Crystal  Space group  Theory  Volume per atom [Å³/atom]
rhombohedral Zn₃AgCa₄  No. 166  DFT (r2SCAN)  24.5
C13H15N3O2  P-1  r2SCAN+rVV10  8.6
monoclinic In₃AgLa₆  No. 11  DFT (r2SCAN)  31.2
tetragonal Zn₄Ag₃MgBa₂  No. 115  DFT (r2SCAN)  23.8
RhPt  R-3m  DFT (r2SCAN)  14.5
tetragonal Cd₂Mg₆Ba  No. 123  DFT (r2SCAN)  26.3
orthorhombic Pt₈Cr₂Nb  No. 71  DFT (r2SCAN)  15.8
orthorhombic GaPd₅Mn₂  No. 55  DFT (r2SCAN)  14.7
tetragonal ordered SrMg₀.₂₅Zn₀.₇₅  No. 123  DFT (r2SCAN)  31.1
trigonal Ga₂Cu₂MgLa  No. 164  DFT (r2SCAN)  18.8
triclinic K₂Al₂O₉P₂  No. 2  DFT (r2SCAN)  14.7
orthorhombic RhNdGe₂  No. 63  DFT (r2SCAN)  20.0
Na2LiMgH5  Cmc21  DFT (r2SCAN)  11.7
monoclinic InKSb  No. 12  r2SCAN+rVV10  35.6
trigonal Al₂Pt₃Ti  No. 164  DFT (r2SCAN)  15.0
Ac(HSO4)3  P63  DFT (r2SCAN)  12.8
trigonal Cd₂Ba₂O₂SeS  No. 156  r2SCAN+rVV10  24.2
monoclinic AlPdY₄  No. 15  DFT (r2SCAN)  27.4
LuB12  Fm-3m  DFT (r2SCAN)  7.9
monoclinic NiRhCm₂O₆  No. 14  r2SCAN+U  11.8
tetragonal OsK₂RbO₄  No. 119  DFT (r2SCAN)  18.6
monoclinic SmPr₂Cs₃Te₆  No. 12  r2SCAN+rVV10  41.2
Zr3Fe2Ge4  C2/m  DFT (r2SCAN)  16.8
monoclinic Sr₄PBr₅  No. 12  r2SCAN+rVV10  34.8
tetragonal BiAlLa₁₄  No. 123  DFT (r2SCAN)  34.7
BaYMg6  P-6m2  DFT (r2SCAN)  28.3
C12H6N4O2Zn  Pc  r2SCAN+rVV10  10.4
Mg2Pd4AuTe  R-3m  DFT (r2SCAN)  16.7
LaNi3Ga2  P6/mmm  DFT (r2SCAN)  15.6
orthorhombic Y₂As  No. 62  r2SCAN+rVV10  25.8
monoclinic RuSr₂NaO₆  No. 14  DFT (r2SCAN)  13.2
hexagonal V₄CoS₈  No. 194  DFT (r2SCAN)  16.2